DFT-LDA gives Al$_4$Cd$_2$S$_7$O [R3m] an electron effective mass of 0.21 m_e. r²SCAN+D3(BJ) gives a sheet of Sb2S3 [R-3m] (3 layers) an electron effective mass of 0.16 m_e. TPSS gives a sheet of MoWS$_2$Se$_2$ [Cm] (2 layers) (remark: doubtful) an electron effective mass of 0.83 m_e. DFT-LDA predicts that GaInSeTe [P3m1] (remark: doubtful: the gap is so narrow that the bands may be inverted) has an electron effective mass of 0.06 m_e. optB88-vdW gives Hf3S5Se [Cm] (remark: doubtful) an electron effective mass of 0.56 m_e. DFT (PBE) gives BaS2 [C2/c] an electron effective mass of 0.37 m_e. DFT-LDA predicts that a sheet of InS [P6$_3$/mmc] (2 layers) has an electron effective mass of 0.21 m_e. mBJ predicts that Ti$_2$ZrSr$_3$O$_9$ [Cmmm] has an electron effective mass of 0.85 m_e. r²SCAN+D3(BJ) gives a sheet of Hg3AsSe3SI [P63mc] (3 layers) an electron effective mass of 0.26 m_e. DFT (PBE) gives LiNa$_2$S$_3$ [Amm2] an electron effective mass of 0.32 m_e. WC gives ordered BaSe$_{0.75}$S$_{1.25}$ [P1] (remark: doubtful) an electron effective mass of 0.23 m_e. PBE+D3(BJ) gives BiIn$_2$Ag$_3$O$_6$ [C2/m] an electron effective mass of 0.95 m_e. GLLB-SC predicts that WMo$_3$Se$_2$Te$_6$ [Pmm2] has an electron effective mass of 0.66 m_e. PBE+D3(BJ) gives TaReS4 [Pm] an electron effective mass of 0.65 m_e. rev-vdW-DF2 predicts that a sheet of ordered InTe$_{0.5}$Se$_{0.5}$ [Pmn2$_1$] (1 layer) has an electron effective mass of 0.17 m_e. DFT (PBEsol) gives Cs2HfS3 [P21/m] an electron effective mass of 0.71 m_e.